compound, case, theory, remark, difference in gas-referenced transition-state energy between the covered and clean surfaces (covered − clean) [eV]
reaction Ir(C2H4)2(acac)* → Ir(C2H4)(acac)* + C2H4* on Ir(111) precovered with 5.6 CO per nm², "1.61 nm² cell, acac: acetylacetonate", optB88-vdW//rev-vdW-DF2, the same calculation in rev-vdW-DF2 missed its lab check on clean surfaces' barriers; it binds differently on the clean surface; the clean surface's value is doubtful, 0.99
reaction (CH3)2NNH2* → N(CH3)2* + NH2* on Ru(0001) precovered with 0.6 cymene per nm², "1.59 nm² cell, cymene: p-cymene", rev-vdW-DF2, this method missed its lab check on clean surfaces' barriers; the clean surface's cell may differ in width, 0.28